Crystal  Case  Functional  Remark  Core-level C 1s binding energy (from the vacuum level of the adsorbate-free surface, calibrated to one measured line) [eV]
low-cristobalite SiO2 (101) facet terminated by single silanols at 4.9/nm²  C atom (in C12H31AlN3; bonded to 2 H, N and C; C-N 1.51 Å, C-C 1.51 Å; one of 2 alike) of reacted Al(NEt2)3 (turned into C12H31AlN3 (with H from the slab, on O)), adsorbate coverage of 0.61 per nm²  r2SCAN ΔSCF on r2SCAN+rVV10 geometries  its lab check passed, but had no case like this; other products may be lower  291.63